DFT results

According to r²SCAN+U, MnV2O4 in I41/a has a quadrupole coupling size (V) of 9.74 MHz, a highest NQR line (V) of 2.08 MHz, a field gradient Vzz (O) of -0.78 ×10²¹ V/m², a field gradient's asymmetry (O) of 0.36, a quadrupole coupling size (O) of 0.482 MHz and a highest NQR line (O) of 0.141 MHz.
At the r²SCAN level, AuCuTiZr in P4mm shows a sizes of spin moments (with spin-orbit coupling, Ti) of 0.33 μB.
At the r²SCAN+U level, Sn3MnBa4O12 in Im-3m shows a field gradient Vzz (Ba) of -3.89 ×10²¹ V/m², a field gradient's asymmetry (Ba) of 0.00, a quadrupole coupling size (Ba) of 22.2 MHz, a highest NQR line (Ba) of 11.1 MHz, a field gradient Vzz (Mn) of 0.00 ×10²¹ V/m² and a field gradient Vzz (Sn) of 4.89 ×10²¹ V/m².
According to r²SCAN, UPt in Cmcm has a mean Bader basin volume (U) of 20.8 Å³ and a mean Bader basin volume (Pt) of 25.0 Å³.